First-principles data

We ran DFT (PBEsol) on BaCo2F6 in P-31m and found that its largest atomic spin magnetic moment is 2.627 Bohr magnetons. When TaNiCuAl in F-43m (with the lattice vectors of TaIrCuAl) is calculated with hybrid DFT (HSE06), the largest atomic spin magnetic moment is 0.000 Bohr magnetons. When Sr2CoZnO2Se2 in P3m1 (-1.5% uniaxial strain along [11-20], other dimensions held) is calculated with LDA+U (remark: not the ground state), the largest atomic spin magnetic moment is 2.452 Bohr magnetons. We ran DFT (PBEsol) on CoFeSb in P4/nmm (remark: doubtful: two programs disagree under PBEsol) and found that its largest atomic spin magnetic moment is 1.982 Bohr magnetons. We ran hybrid DFT (HSE06) on CuScBiCrO6 in Cm and found that its largest atomic spin magnetic moment is 1.858 Bohr magnetons. When ScNiF6 in P-1 (with the lattice vectors of ScPtF6) is calculated with DFT (r2SCAN), the largest atomic spin magnetic moment is 2.257 Bohr magnetons. We ran r²SCAN+SOC on HfCrSi2C4 in P3m1 (on the lattice of HfMoSi2C4) and found that its largest atomic spin magnetic moment is 2.219 Bohr magnetons and its largest orbital moment magnitude on any atom is 0.016 Bohr magnetons. We ran r²SCAN+rVV10 on Na2AuCoO4 in Cm ((100) biaxial strain, ε = -0.75%) and found that its largest atomic spin magnetic moment is 1.616 Bohr magnetons, its E_strained − E_unstrained is 0.545 meV atom⁻¹ and its mean in-plane normal stress in the tension-positive convention is -0.893 GPa.